First-principles data

BaMgSnAs2 (Cmc21), (100) surface, 4.5 Å film / PBEsol / electron affinity 2.20 eV